Simulation summary

| Formula | Symmetry | Case | Method | Elastic modulus C11 [GPa] | Elastic modulus C12 [GPa] | Elastic modulus C13 [GPa] | Elastic modulus C33 [GPa] | Elastic modulus C44 [GPa] | ω_max(Γ) of the simulation cell [cm^-1] |
|---|---|---|---|---|---|---|---|---|---|
| rhombohedral ordered K0.5Na0.5Ta0.5Nb0.5O3 | R3 | 1 + 1 superlattice | DFT-PBE | 231.9 | 103.3 | 77.65 | 226.0 | 13.94 | 897.8 |